{"compound": "MgSiN2", "space_group": "P3m1", "method": "PBEsol", "density [g/cm³]": 3.071, "mean distance to the nearest neighbour [Å]": 1.785, "lattice constant a [Å]": 3.086, "lattice constant c [Å]": 5.272, "mean distance from the Mg site to its 4 nearest neighbours [Å]": 2.004, "experiment": "MgSiN2 (Pna21): density 3140 kg/m³ (ceramic, 300 K)"}